Simulation summary

Calculations on an interstitial H atom in zinc-blende ZnS (F-43m, No. 216) with DD-RSH-CAM (remark: this method missed its lab check) yield a transition level above valence band (+1/-1) of 2.60 eV and a transition level below conduction band (+1/-1) of 1.49 eV. Calculations on an interstitial W atom in cubic lanthanum(III) oxide (Ia-3, No. 206) with G₀W₀@r2SCAN + r2SCAN relaxation energies (remark: a lower state may be missing; spin-orbit coupling matters here, and is left out; less sure for a partly filled d or f shell; r2SCAN misplaces the host's 4f levels; an unsure finite-size correction; the host's gap may be too narrow; not converged with the cell's size; not checked against measurements) yield a transition level above valence band (+6/+5) of 2.10 eV. With DD-RSH-CAM + a hydrogenic model with r2SCAN's band mass, we obtain for an Au-for-In substitution in indium(III) nitride (remark: an unsure finite-size correction; spin-orbit coupling matters here, and is left out; less sure for a partly filled d or f shell; this method missed its lab check) a transition level above valence band (+2/+1) of 0.66 eV, a transition level below conduction band (+2/+1) of 0.02 eV, a transition level above valence band (+1/0) of 0.68 eV and a transition level below conduction band (+1/0) of 0.00 eV. With HISS, we obtain for an Y-for-Zr substitution in m-zirconium oxide (total spin moment of 2 μB in the +1 charge state and 1 μB in the 0 charge state, with a metastable structure in the +1 charge state) (remark: the same atoms are lower as another defect; the host itself traps this carrier about as well; this method missed its lab check) a transition level above valence band (+1/0) of 0.75 eV and a transition level below conduction band (+1/0) of 5.39 eV. Calculations on a Re-for-Al substitution in rhombohedral lanthanum aluminum oxide with G₀W₀@r2SCAN + r2SCAN relaxation energies (remark: spin-orbit coupling matters here, and is left out; less sure for a partly filled d or f shell; r2SCAN misplaces the host's 4f levels; the host's gap may be too narrow; not converged with the cell's size; not checked against measurements) yield a transition level above valence band (+4/+3) of 1.45 eV and a transition level above valence band (-1/-2) of 5.25 eV. Calculations on interstitial As in MgZn7Se8 (F-43m) (an ordered alloy) with G₀W₀@r2SCAN + r2SCAN relaxation energies (remark: a lower state may be missing; the host's gap may be too narrow; not converged with the cell's size; not checked against measurements) yield a transition level above valence band (+1/0) of 1.78 eV and a transition level above valence band (0/-1) of 1.97 eV. Calculations on interstitial Cr in Si2CN4 (Aea2) with hybrid DFT (HSE06) (remark: a lower state may be missing; less sure for a partly filled d or f shell; the host's gap may be too narrow; this method missed its lab check) yield a transition level above valence band (+2/+1) of 2.47 eV, a transition level below conduction band (+2/+1) of 3.31 eV, a transition level above valence band (+1/0) of 3.34 eV and a transition level below conduction band (+1/0) of 2.45 eV. Calculations on the complex formed by a Cu-for-Ga substitution and a S-for-As substitution in gallium(III) arsenide (lowest-energy structure taken separately for each charge) with hybrid DFT (HSE06) yield a transition level above valence band (0/-1) of 0.23 eV, a pressure coefficient of the transition level's height above the valence band (0/-1) of -4 meV/GPa and a pressure coefficient of the transition level's depth below the conduction band (0/-1) of 121 meV/GPa. Calculations on Au on Ti's site in Pb2ZrTiO6 (R3m) with G₀W₀@r2SCAN + r2SCAN relaxation energies (remark: spin-orbit coupling matters here, and is left out; less sure for a partly filled d or f shell; a charge may not be stable; the host's gap is unsure; not converged with the cell's size; not checked against measurements) yield a transition level above valence band (0/-1) of 1.36 eV. Calculations on an extra W atom in amorphous Si4O5N2 (mean over cells' lowest sites) with DD-PBE0 on r2SCAN geometries (remark: not checked against measurements; a learned potential made the glass) yield a transition level above valence band (+3/+2) of 1.61 eV, a transition level above valence band (+2/+1) of 2.82 eV and a transition level above valence band (+1/0) of 3.54 eV. Calculations on Ag at a substitutional site in carbon (Fd-3m, No. 227) (total spin moment of 3 μB in the 0 charge state and 2 μB in the -1 charge state) with hybrid DFT (HSE06) (remark: the spin is unsure) yield a transition level above valence band (0/-1) of 3.34 eV and a transition level below conduction band (0/-1) of 1.96 eV. With HISS, we obtain for Mn on Ga's site next to interstitial H in wurtzite GaN (P63mc) (net spin 3 μB at charge +2 and 4 μB at charge +1) (remark: the pair isn't bound at some charges; this method missed its lab check) a transition level above valence band (+2/+1) of 0.24 eV and a transition level below conduction band (+2/+1) of 3.82 eV. Calculations on the complex formed by antisite C on the Si sublattice and a Si vacancy in 4H-carborundum (hk configuration on Si sites, total magnetic moment 2 μ_B for q = -2 and 1 μ_B for q = -3) with DD-r2SCAN (remark: the spin is unsure) yield a transition level above valence band (-2/-3) of 2.94 eV and a transition level below conduction band (-2/-3) of 0.56 eV. Calculations on Lu on Hf's site next to a vacancy of O in monoclinic HfO2 (P21/c) (in its lowest form at each charge) with DD-r2SCAN (remark: its two charges lie on unlike sites or axes; not checked against measurements) yield a transition level above valence band (0/-1) of 5.09 eV, a pressure coefficient of the transition level's height above the valence band (0/-1) of 8 meV/GPa and a pressure coefficient of the transition level's depth below the conduction band (0/-1) of 0 meV/GPa. Calculations on interstitial K in InAl7N8 (Cm) (an ordered alloy) with HSE06 + a hydrogenic model with r2SCAN's band mass (remark: a lower state may be missing; the host's gap may be too narrow; not converged with the cell's size; this method missed its lab check) yield a transition level above valence band (+1/0) of 4.49 eV and a transition level below conduction band (+1/0) of 0.05 eV. Calculations on an extra Ag atom in amorphous La2O3 (mean over cells' lowest sites) with DFT (r2SCAN) (remark: not checked against measurements; a learned potential made the glass) yield a transition level above valence band (+1/-1) of 2.25 eV.